Computed values

LaPt$_{2}$ (100) on a cubic CuI (110) substrate / r2SCAN+rVV10 / smallest cross-interface atomic separation: 2.49 angstrom / dipole-induced potential shift at the interface: -0.804 eV
CuAlS$_{2}$ (110) on a CuGaS$_{2}$ (110) substrate / r2SCAN+rVV10 / work of separation per unit area: 1.49 J m⁻² / smallest cross-interface atomic separation: 2.26 angstrom / dipole-induced potential shift at the interface: 0.0873 eV
a-Ta$_{0.9}$Zr$_{0.1}$O$_{1.49}$N$_{0.64}$/4H-SiC / r2SCAN with hybrid band edges (remark: a learned potential made the glass; this method failed a lab check: barrier for electrons) / E$_{c}$(Ta$_{0.9}$Zr$_{0.1}$O$_{1.49}$N$_{0.64}$) - E$_{c}$(4H-SiC): -0.292 eV
Na$_{2}$Te (110) covered by PbF$_{2}$ (110) / r2SCAN+rVV10 with HSE06 band edges / E$_{v}$(PbF$_{2}$) - E$_{v}$(Na$_{2}$Te): -2.30 eV / E$_{c}$(PbF$_{2}$) - E$_{c}$(Na$_{2}$Te): 0.408 eV
BaCeO$_{3}$ (001) covered by KCl (110), lattice match 2 / r2SCAN+rVV10 with HSE06 band edges / E$_{v}$(KCl) - E$_{v}$(BaCeO$_{3}$): -1.62 eV / E$_{c}$(KCl) - E$_{c}$(BaCeO$_{3}$): 1.08 eV
zinc scandium nitride (ZnSc$_{4}$N$_{3}$) (P6$_{3}$/mmc, No. 194) / r2SCAN / work of adhesion on sapphire(0001) (r2SCAN): 0.95 J m⁻² / r2SCAN ratio of work of adhesion on sapphire(0001) to work of cohesion: 0.33
TiSi (210) on an AlGaN$_{2}$ (010) [wurtzite (10-10)] substrate / r2SCAN+rVV10 (remark: this method failed a lab check: work of separation) / work of separation per unit area: 2.11 J m⁻²
Zr (0001) on an AlGaN$_{2}$ (100) [wurtzite (11-20)] substrate, lattice match 4 / r2SCAN+rVV10 / smallest cross-interface atomic separation: 2.17 angstrom / dipole-induced potential shift at the interface: 0.134 eV